| Formula | Symmetry | experiment | Method | Result |
|---|---|---|---|---|
| Ag2 Ba1 Cu2 S3 | Cmcm, no. 63 | - | r2SCAN meta-GGA | mass per unit volume 5.99 g/cm^3; energy relative to competing phases 27 meV per atom; cohesion energy 3.80 eV per atom |
| Br2 Ge7 Se6 | R3m, no. 160 | - | r2SCAN+rVV10 | mass per unit volume 4.78 g/cm^3; cohesion energy 3.33 eV per atom |
| F1 O1 Sb1 | P21/m, no. 11 | - | r2SCAN+D4 | mass per unit volume 5.03 g/cm^3; energy relative to competing phases 19 meV per atom |
| cubic BaZrO3 | - | density 6.26 g/cm³ (cubic, theoretical density) | r2SCAN+rVV10 | mass per unit volume 6.23 g/cm^3; energy relative to competing phases -54 meV per atom; cohesion energy 7.02 eV per atom |